{"formula": "AgCu2Ni3Sn2", "sg": "R3m", "xc": "MACE-MPA-0 (machine-learned potential)", "elastic constant C11 [GPa]": 202.8, "elastic constant C12 [GPa]": 103.3, "elastic constant C13 [GPa]": 77.77, "elastic constant C33 [GPa]": 207.0, "elastic constant C44 [GPa]": 14.28}
{"formula": "silver hexafluorotitanate", "sg": "P-31m", "xc": "r2SCAN meta-GGA", "remark": "doubtful: the cell is unstable against strain in DFT", "elastic constant C11 [GPa]": 70.43, "elastic constant C12 [GPa]": 57.24, "elastic constant C13 [GPa]": 67.18, "elastic constant C33 [GPa]": 88.18, "elastic constant C44 [GPa]": 11.63}
{"formula": "AuF6Hf", "sg": "R-3", "xc": "SevenNet-0 (machine-learned potential)", "elastic constant C11 [GPa]": -10.94, "elastic constant C12 [GPa]": 23.97, "elastic constant C13 [GPa]": 8.02, "elastic constant C33 [GPa]": 17.02, "elastic constant C44 [GPa]": -43.06}
{"formula": "AlBaIrZr", "sg": "F-43m", "xc": "DFT-LDA", "remark": "doubtful: the cell is unstable against strain in DFT", "elastic constant C11 [GPa]": 156.8, "elastic constant C12 [GPa]": 94.98, "elastic constant C44 [GPa]": -17.05}
{"formula": "HfV2N", "sg": "P4/nmm", "xc": "r2SCAN meta-GGA", "remark": "doubtful: the cell is unstable against strain in DFT", "elastic constant C11 [GPa]": 372.9, "elastic constant C12 [GPa]": 180.4, "elastic constant C13 [GPa]": 136.4, "elastic constant C33 [GPa]": 381.4, "elastic constant C44 [GPa]": -19.20}
{"formula": "As2HfNi2", "sg": "I4/mmm", "xc": "PET-OMat-S (machine-learned potential)", "elastic constant C11 [GPa]": 207.0, "elastic constant C12 [GPa]": 124.0, "elastic constant C13 [GPa]": 134.8, "elastic constant C33 [GPa]": 150.7, "elastic constant C44 [GPa]": -6.09}
{"formula": "Co3NbSi2", "sg": "P4/mmm", "xc": "SevenNet-0 (machine-learned potential)", "elastic constant C11 [GPa]": 206.2, "elastic constant C12 [GPa]": 218.6, "elastic constant C13 [GPa]": 203.0, "elastic constant C33 [GPa]": 319.4, "elastic constant C44 [GPa]": 62.30}
{"formula": "fcc tungsten", "xc": "r2SCAN meta-GGA", "remark": "doubtful: the cell is unstable against strain in DFT", "elastic constant C11 [GPa]": 4.75, "elastic constant C12 [GPa]": 450.5, "elastic constant C44 [GPa]": -222.6}
{"formula": "CuPSe2Y2", "sg": "I-4m2", "xc": "DFT (PBEsol)", "remark": "doubtful: the cell is unstable against strain in DFT", "elastic constant C11 [GPa]": 80.55, "elastic constant C12 [GPa]": 44.16, "elastic constant C13 [GPa]": 53.81, "elastic constant C33 [GPa]": 65.62, "elastic constant C44 [GPa]": -18.97}
{"formula": "Br6CsTc", "sg": "R-3m", "xc": "PET-MAD-S 1.6 (machine-learned potential)", "elastic constant C11 [GPa]": 21.87, "elastic constant C12 [GPa]": 11.80, "elastic constant C13 [GPa]": 6.65, "elastic constant C33 [GPa]": 28.26, "elastic constant C44 [GPa]": -1.98}
{"formula": "NaGeO", "sg": "I4/mmm", "xc": "MACE-MPA-0 (machine-learned potential)", "elastic constant C11 [GPa]": 64.50, "elastic constant C12 [GPa]": 8.85, "elastic constant C13 [GPa]": 6.03, "elastic constant C33 [GPa]": 40.82, "elastic constant C44 [GPa]": -0.51}
{"formula": "indium nitride", "sg": "P-6m2", "xc": "DFT (PBEsol)", "remark": "doubtful: the cell is unstable against strain in DFT", "elastic constant C11 [GPa]": 284.9, "elastic constant C12 [GPa]": 103.3, "elastic constant C13 [GPa]": 36.13, "elastic constant C33 [GPa]": 495.3, "elastic constant C44 [GPa]": -34.17}
{"formula": "Cl3Rb", "sg": "R-3m", "xc": "vdW-DF-cx", "elastic constant C11 [GPa]": 10.60, "elastic constant C12 [GPa]": 9.77, "elastic constant C13 [GPa]": 9.49, "elastic constant C33 [GPa]": 15.89, "elastic constant C44 [GPa]": -1.53}
{"formula": "scandium nitride", "sg": "P42/mnm", "xc": "DFT (PBEsol)", "remark": "doubtful: the cell is unstable against strain in DFT", "elastic constant C11 [GPa]": 96.89, "elastic constant C12 [GPa]": 128.2, "elastic constant C13 [GPa]": 148.6, "elastic constant C33 [GPa]": 246.5, "elastic constant C44 [GPa]": 64.23}
{"formula": "bcc copper", "xc": "MACE-MPA-0 (machine-learned potential)", "elastic constant C11 [GPa]": 117.5, "elastic constant C12 [GPa]": 131.5, "elastic constant C44 [GPa]": 94.66}
{"formula": "sodium selenide", "sg": "Pn-3m", "xc": "DFT (PBEsol)", "elastic constant C11 [GPa]": 11.66, "elastic constant C12 [GPa]": 14.99, "elastic constant C44 [GPa]": 2.75}